First-principles data

At the DFT (r2SCAN) level, SnZr3 (space group Pm-3m, #221) shows a net magnetization of 0.00 μB/atom.
According to r2SCAN+rVV10, ScCuBaRaO3Te (space group P4/nmm, #129) has a net magnetization of 0.00 μB/atom.
At the DFT (r2SCAN) level, Bi2HgNb5Ta10 (space group P4/mmm, #123) shows a net magnetization of 0.00 μB/atom.
According to DFT (r2SCAN), Lu2WO6 (space group P321) has a net magnetization of 0.00 μB/atom.
At the hybrid DFT (HSE06) level, rock-salt GaN (space group Fm-3m, #225) shows a net magnetization of 0.00 μB/atom.
According to rev-vdW-DF2, RbFrS (space group Pnma, #62) has a net magnetization of 0.00 μB/atom.
According to DFT (r2SCAN), Ni5Co6Lu5 (space group Imm2, #44) has a net magnetization of 0.49 μB/atom.
At the r2SCAN+rVV10 level, CaSnTeO6 (space group Pna21) shows a net magnetization of 0.00 μB/atom.
According to DFT (r2SCAN), Cu5Sn2S7 (space group C2) has a net magnetization of 0.00 μB/atom.
According to r2SCAN+rVV10, In6Sc11Cs2 (space group R-3m, #166) (remark: the magnetic order is undecided) has a net magnetization of 0.21 μB/atom.
At the r2SCANh level, W7TaAlCa7Sr16O48 (space group P1, #1) shows a net magnetization of 0.00 μB/atom.
According to DFT-PBEsol, Cu2La4Te3 (space group C2/m, #12) has a net magnetization of 0.00 μB/atom.
According to r2SCAN+rVV10, ReHfCsN4 (space group P-3, #147) has a net magnetization of 0.00 μB/atom.
According to r2SCAN+rVV10, BaRb2Si2Te2O12 (space group R-3, #148) has a net magnetization of 0.00 μB/atom.
According to r2SCAN+rVV10, Mo3Te4 (space group R-3, #148) has a net magnetization of 0.00 μB/atom.
According to DFT (r2SCAN), Re7CN2 (space group P-3m1, #164) has a net magnetization of 0.00 μB/atom.